r2SCAN+U run on HgNiO2 [R-3m] finished: bulk modulus B = 128 GPa
r²SCAN run on ZnO (zinc oxide), (10-10) slab finished: surface energy σ = 1.1 J m⁻²
r²SCAN run on tetragonal SrCe2Se4 [I-42d, #122] finished: formation energy from the elements = -2.3 eV per atom
r²SCAN run on HfTa2Co9 [P-3m1], (10-11) surface finished: surface energy σ = 2.6 J m⁻²
HSE06 run on 1T-Sc2CCl2 finished: calculated bandgap energy = 1.7 eV
r2SCAN+rVV10 run on Hf2O3(CO2)3(CO3) [P21/c] finished: formation energy from the elements = -2.1 eV per atom
r²SCAN run on monoclinic Cu2PtSi [C2/c, #15] finished: net magnetization = 0.0 Bohr magnetons per atom
r²SCAN run on Os2Si [Pnma] finished: G = 183 GPa, modulus of elasticity in tension = 464 GPa
r²SCAN run on monoclinic P2SeS4 [C2/c, #15] finished: bulk modulus B = 8 GPa
r2SCAN+U run on tetragonal MnIrO4 [I41md, #109] finished: formation energy from the elements = -1.4 eV per atom
r²SCAN run on orthorhombic Ir3SbO8 [Immm, #71] finished: net magnetization = 0.0 Bohr magnetons per atom
r2SCAN+U run on rhombohedral ZnSnMo2O6 [R3, #146] finished: G = 65 GPa, modulus of elasticity in tension = 173 GPa